| formula | symmetry | functional | remark | bulk modulus [GPa] |
|---|---|---|---|---|
| HfZrCSb | P6̄m2, #187 | PBEsol | - | 150 |
| ordered Mg₀.₂₅Hg₀.₇₅O | P4̄3m, #215 | GAM | doubtful: the cell is unstable against strain in DFT | 81 |
| rubidium sodium cadmium sulfide (RbNaCdS₂) | I4̄m2, #119 | PBEsol | - | 23 |
| Rb₃AsO₄ | P6₃, #173 | SevenNet-0 (machine-learned potential) | - | 8 |
| CsLaS₂O₈ | P3̄m1, #164 | PBEsol | - | 21 |
| intermetallic Y₂Rh | Fm3̄m, #225 | vdW-DF-C09 | - | 81 |
| intermetallic SrLaGa₄ | I4̄m2, #119 | PET-MAD-S 1.6 (machine-learned potential) | - | 53 |
| chalcopyrite MgSnP₂ | - | r2SCAN | - | 63 |
| Hf₃CN₂ | P3̄m1, #164 | PET-OMAD-S (machine-learned potential) | - | 252 |
| IrAsTe | P2₁3, #198 | r2SCAN | - | 153 |
| zinc blende MgTe | - | PBEsol | - | 36 |
| intermetallic Ti₃Ru | Cmcm, #63 | PBEsol | - | 161 |
| CsNaH2 | R3m | PBEsol | - | 15 |
| BeHg2Zn2Te5 | R3m | PBEsol | - | 47 |
| indium gallium aluminum phosphide (In₃GaAlP₅) | Cm, #8 | PBEsol | - | 74 |
| intermetallic Pt₅Al | P6̄2m, #189 | PET-OMat-S (machine-learned potential) | - | 221 |
| intermetallic Nb₅Mo | Cmmm, #65 | HSE06 | - | 191 |
| iron copper nickel germanide (Fe₃CuNi₂Ge₂) | Fmmm, #69 | PET-OMat-S (machine-learned potential) | - | 140 |
| ordered In₀.₂Ga₀.₈N | R3m, #160 | PBEsol | - | 173 |
| MgY2Sc | P4/mmm | HSE06 | - | 44 |
| intermetallic Zn₅Ag | P4/mmm, #123 | LDA | - | 125 |
| intermetallic InAl₂ | R3̄m, #166 | MACE-MPA-0 (machine-learned potential) | - | 43 |
| GaSiCN | P3m1 | r2SCAN | - | 210 |
| intermetallic Ta₄Mo₅ | P3̄m1, #164 | PBEsol | - | 250 |